Simulation summary

r2SCAN+U gives Ni3GeO5 (C2/m, no. 12) a volumetric mass density of 6.11 g/cm³ and a ΔE vs. competing phases of 67 meV per atom.